Computed values

HgBe7S5Se3 (P3m1) by PBEsol => formation energy -0.82 eV per atom
Mg3Zn4S5Se2 (R3m), +3.6% shear strain between [0001] and [11-20] by PBEsol => energy relative to the unstrained cell 1.411 meV/atom, shear stress 0.580 GPa
tetragonal Cs2ZnF5 (P4/mmm, tetragonal), (001) biaxial strain, ε = -2% by r2SCAN => strain normal to the (001) plane 1.509 %
CaPb2SnTe4 (P2/m), +1.2% uniaxial strain along [001] by optPBE-vdW => calculated band gap 0.71 eV
rhombohedral InGaPAs (R3m, rhombohedral), (0001) biaxial strain, ε = -1.5% by HSE06 => calculated band gap 0.85 eV
half-Heusler TiRhSb by LDA => lowest optical phonon at the zone centre (negative if imaginary) 212.2 cm⁻¹
tetragonal ZrSi3C4 (P-4m2, tetragonal) by PET-MAD-S 1.6 (machine-learned potential) (remark: doubtful: the cell is unstable against strain in DFT) => shear modulus (Hill average) 94.01 GPa, Young's modulus (Hill average) 242.4 GPa, elastic constant C11 414.3 GPa, elastic constant C12 21.79 GPa, elastic constant C13 130.5 GPa, elastic constant C33 333.7 GPa
Na3MnH6 (R-3) by LDA => largest spin moment on one atom 1.960 μB
monoclinic Rb2Li2GeO4 (C2/m, monoclinic) by MACE-MPA-0 (machine-learned potential) => formation energy -1.68 eV per atom
tetragonal Fe2CrCSn (P4/mmm, tetragonal), -1.5% uniaxial strain parallel to [001] by PET-OMat-S (machine-learned potential) => volume 11.7 Å³ per atom
triclinic AgBiW2O8 (P-1, triclinic) by r2SCAN => transverse speed of sound in a polycrystal 2.222 km/s, elastic Debye temperature 309.9 K
tetragonal Hf8Co2MgAg (I4/mmm, tetragonal) by r2SCAN => volume 19.5 Å³ per atom
rhombohedral Hf2AlC (R3m, rhombohedral) by OFR2 => formation energy -0.76 eV per atom
tetragonal BaPtSnGe2 (I4mm, tetragonal) by r2SCAN => volume 23.5 Å³ per atom
rhombohedral Ag3AuTeSe (R3, rhombohedral) by revTPSS (remark: doubtful: the gap is so narrow that the bands may be inverted) => electron effective mass 0.20 electron masses
tetragonal Cs2O8IBr (I-4m2, tetragonal), (001) biaxial strain, ε = +1.5% by HSE06+BSE => binding energy of the lowest direct exciton 2.879 eV, energy of the lowest bright exciton 3.171 eV
wurtzite InSb (P63mc, hexagonal) by LMBJ => calculated smallest direct gap 0.282 eV; vs experimental value: InSb (zincblende, F-43m): band gap 0.17 eV (300 K)
monoclinic Cu2Au2Ag (C2/c, monoclinic) by EAM (force field) => volume 15.1 Å³ per atom
rhombohedral RuSi (R-3m, rhombohedral) by PET-OMAD-S (machine-learned potential) => volume 12.3 Å³ per atom
rhombohedral K2NaAg3Sb2 (R-3m, rhombohedral) by r2SCAN => lowest optical phonon at the zone centre (negative if imaginary) 19.27 cm⁻¹, mean electronic relative permittivity 8.822, long-wavelength refractive index (mean over directions) 2.970
monoclinic GaAlB2N4 (Pm, monoclinic), (010) biaxial strain, ε = +3% by HSE06 => calculated band gap 4.74 eV
tetragonal BeMgSi2As4 (I-42m, tetragonal) by PBEsol => formation energy -0.18 eV per atom
SrCd (Pm-3m) by PET-OMAD-S (machine-learned potential) => longitudinal speed of sound in a polycrystal 3.102 km/s, transverse speed of sound in a polycrystal 1.801 km/s, elastic Debye temperature 189.0 K
orthorhombic IrGe2 (Pnnm, orthorhombic) by HSE06 => bulk modulus 158 GPa
monoclinic Zn3PdAg (C2/c, monoclinic), at 7.5 GPa by rev-vdW-DF2 => density of states within about 0.2 eV of the Fermi level 0.274 states/eV per atom
TaMnIrAl (F-43m), +1.5% uniaxial strain along [111] by r2SCAN (remark: without LO-TO splitting) => highest zone-center phonon 321 cm⁻¹
rhombohedral Ti2GaN (R3m, rhombohedral) by PBEsol (remark: without LO-TO splitting) => highest zone-center phonon 616 cm⁻¹
tetragonal RbClF (I4/mmm, tetragonal) by PBEsol+D3(BJ) => lowest optical phonon at the zone centre (negative if imaginary) 39.68 cm⁻¹
NaBeP (P-6m2) by r2SCAN => volume 17.3 Å³ per atom
hexagonal Hf4AuN2S (P-6m2, hexagonal) by PBEsol => elastic constant C33 346.9 GPa, elastic constant C44 119.4 GPa, Poisson's ratio (Hill average) 0.281, longitudinal speed of sound in a polycrystal 4.958 km/s, transverse speed of sound in a polycrystal 2.736 km/s, elastic Debye temperature 370.2 K
rhombohedral Ta2NbMoC3 (R3m, rhombohedral) by PBEsol => formation energy -0.45 eV per atom
cubic Pb2AlTaO6 (Fm-3m, cubic) by HSE06 => formation energy -2.27 eV per atom